{"compound": "monolayer BiBrTe stacked on monolayer PtSe₂", "method": "r2SCAN+rVV10", "interlayer binding energy [meV/Å²]": 13.1, "vdW gap width [Å]": 3.55, "interfacial dipole shift [eV]": -0.116}
{"compound": "monolayer WSe₂ stacked on monolayer WSeS", "method": "r2SCAN+rVV10", "interlayer binding energy [meV/Å²]": 17.6, "vdW gap width [Å]": 3.49, "interfacial dipole shift [eV]": -0.0469}
{"compound": "monolayer MgCl₂ stacked on monolayer WS₂", "method": "r2SCAN+rVV10", "interlayer binding energy [meV/Å²]": 12.3, "vdW gap width [Å]": 3.44, "interfacial dipole shift [eV]": -0.0868}
{"compound": "monolayer SnS stacked on monolayer PtTeSe", "method": "r2SCAN+rVV10", "interlayer binding energy [meV/Å²]": 22.0, "vdW gap width [Å]": 3.14, "interfacial dipole shift [eV]": -0.482}
{"compound": "monolayer SnSe₂ stacked on monolayer WSeTe", "method": "r2SCAN+rVV10", "remark": "unreliable, as it has next to no gap", "interlayer binding energy [meV/Å²]": 15.6, "vdW gap width [Å]": 3.68, "interfacial dipole shift [eV]": 0.392}
{"compound": "PbI2 on WSTe", "method": "r2SCAN+rVV10", "interlayer binding energy [meV/Å²]": 12.1, "vdW gap width [Å]": 3.84, "interfacial dipole shift [eV]": -0.00506}
{"compound": "PtTe2 on PtSSe", "method": "r2SCAN+rVV10", "interlayer binding energy [meV/Å²]": 14.6, "vdW gap width [Å]": 3.62, "interfacial dipole shift [eV]": -0.0537}
{"compound": "InOCl on GeSe", "method": "r2SCAN+rVV10", "interlayer binding energy [meV/Å²]": 11.6, "vdW gap width [Å]": 3.35, "interfacial dipole shift [eV]": -0.0427}
{"compound": "monolayer Cu₂WS₄ stacked on monolayer HfSSe", "method": "r2SCAN+rVV10", "interlayer binding energy [meV/Å²]": 12.6, "vdW gap width [Å]": 3.33, "interfacial dipole shift [eV]": -0.0243}
{"compound": "monolayer HfSe₂ stacked on monolayer In2Se3-oct", "method": "r2SCAN+rVV10", "interlayer binding energy [meV/Å²]": 13.2, "vdW gap width [Å]": 3.47, "interfacial dipole shift [eV]": -0.0378}
{"compound": "monolayer MoSTe stacked on monolayer InSe", "method": "r2SCAN+rVV10", "interlayer binding energy [meV/Å²]": 14.3, "vdW gap width [Å]": 3.74, "interfacial dipole shift [eV]": -0.0886}
{"compound": "monolayer InOBr stacked on monolayer CdI₂", "method": "r2SCAN+rVV10", "interlayer binding energy [meV/Å²]": 8.90, "vdW gap width [Å]": 3.65, "interfacial dipole shift [eV]": 0.00416}